Calculated properties

amorphous InGaZnO4 (cooled at 3 K/ps), O atom (bonded to 1 In and 2 Ga at 1.83 to 2.13 Å), defect-free, quenched sample 1 by LAK on r²SCAN geometries (remark: such values missed their lab check; a learned potential made the glass) -> quadrupole coupling C_Q of ¹⁷O 5.70 MHz